Calculated properties

clean (110)-oriented RuAl surface, surface Ru atom (bonded to 6 Al and 4 Ru, and to Cl and Al of the adsorbate; 0.1 Å above the adsorbate-free surface's top heavy atom) beside reacted AlCl3 (split into AlCl2 (on Ru) and Cl (on Al and Ru)), coverage = 1.00/nm2 by RPBE ΔSCF on r2SCAN+rVV10 geometries (remark: its lab check passed, but had no case like this; other products may be lower) => core-level Ru 3d5/2 binding-energy shift (relative to the substrate's own line) 0.11 eV